Simulation summary

According to DFT (r2SCAN), O at 15.6 atoms per nm² sandwiched between hcp Ru(10-10) leads (listed from the bottom up, close-packed rows parallel) (remark: an idealized interface) has a net Bader charge per unit area of the O of -14.8 e/nm².